Computed values

We ran HSE06 on V_O with added H near the a-La₂O₃/a-SiO₂ interface (3.1 Å into the a-La₂O₃ from interface 1) (remark: one site in one model; shallow levels aren't counted; the passivant doesn't stay bonded at the defect; includes a wider rearrangement of the stack) and found that its equilibrium charge state for EF = E_VBM of a-La₂O₃ is 3 e and its equilibrium defect charge in the n-type limit, EF = EC of amorphous La₂O₃ is -1 e.
We ran r2SCAN on an O vacancy near the interface of amorphous La2O3 on amorphous HfO2 (1.3 Å into the amorphous HfO2 from interface 1, at a site bonded to 3 Hf + 1 La) (remark: one site in one model; shallow levels aren't counted; the defect moves or rebonds away from this site; a lower structure may be missing) and found that its equilibrium charge state for EF = E_VBM of a-La₂O₃ is 2 e and its equilibrium defect charge in the n-type limit, EF = EC of amorphous La₂O₃ is -2 e.